First-principles data

[PBEsol+D3(BJ)] monoclinic InGa3TeSe2S (#6) (remark: doubtful: it includes the strain energy of another functional's geometry): mixing enthalpy with respect to P2/m Ga4TeSe2S and P2/m In4TeSe2S = 16.06 meV per atom